Task: estimate the DFT-r2SCAN result for Cu substituting for W in WAl5 (P6322) (1 in 6).
Answer: lattice parameter a 4.854 Å, c lattice constant 8.899 Å, average distance from the dopant site to its 12 nearest neighbors 2.785 Å and ΔV/V (per-atom volumes) 0.151 %

Q: What does DFT-HSE06 give for the Li<sub>2</sub>TlCl<sub>3</sub>(010) surface (Immm) (10.2 Å thick film)?
A: The average nearest-neighbour interatomic distance is 2.523 Å, the film thickness (nucleus to nucleus) is 8.061 Å and the smallest interatomic separation is 2.363 Å.

Task: estimate the HSE12s result for the NbW<sub>3</sub>Mo<sub>6</sub>(010) surface (P2<sub>1</sub>/m) (4.4 Å thick film).
Answer: work function 4.52 eV

Task: estimate the PET-OMAD-S (machine-learned potential) result for the BaZrWN<sub>4</sub>(110) surface (P2<sub>1</sub>/m) (8.0 Å thick film) (remark: doubtful: the cells may differ in a second way, such as a distortion that only some of them made, so their differences needn't come from the stated change).
Answer: surface energy γ 0.89 J/m^2